Calculated properties

CsHgGaSe3 (C2/c, monoclinic), temperature: 300
functional: Boltzmann equation in PET-MAD, on a structure that the potential relaxed and DFT didn't
mean lattice thermal conductivity at 300 K by the Boltzmann equation in a learned potential: 0.49 W/(m K)
lattice thermal conductivity in its best direction at 300 K by the Boltzmann equation in a learned potential: 0.61 W/(m K)
lattice thermal conductivity in its worst direction at 300 K by the Boltzmann equation in a learned potential: 0.27 W/(m K)
ratio of the best direction's lattice thermal conductivity to the worst's at 300 K by the Boltzmann equation in a learned potential: 2.23
mean lattice thermal conductivity with one isotope of each element at 300 K by the Boltzmann equation in a learned potential: 0.50 W/(m K)
mean width of the phonons, as a share of their frequency, at 300 K by the Boltzmann equation in a learned potential: 5.19 %

In2GaAsSe3 (P3m1)
functional: r2SCAN with independent particles and HSE06's gap
spread of the onset of absorption between polarisations: 0.03 eV
electronic permittivity by independent particles: 8.68
limiting solar efficiency of a film 500 nm thick: 23.1 %
absorption coefficient at 589 nm: 5.44 per μm